Simulation summary

Compound & Case & Theory & Remark & Switching barrier [meV per 4-atom cell] \\
\hline
SnS-structured monolayer GeS & at +2% strain along the zigzag axis with the other axis held, uniform polarization reversal at fixed lattice & r2SCAN+rVV10 & not checked against measurements & 568.77 \\
SnS-structured monolayer SnSe & at +2% strain along the armchair axis with the other axis held, uniform polarization reversal at fixed lattice & LDA & not checked against measurements & 3.08 \\
SnS-structured monolayer SnTe & at +4% biaxial strain, uniform polarization reversal at fixed lattice & HSE06 on r2SCAN+rVV10 geometries & not checked against measurements; not at this method's own saddle & 36.31 \\
an SnS-type monolayer of GeSe & at +4% strain along the zigzag axis with the other axis held, uniform polarization reversal at fixed lattice & HSE06 on r2SCAN+rVV10 geometries & not checked against measurements; not at this method's own saddle & 330.20 \\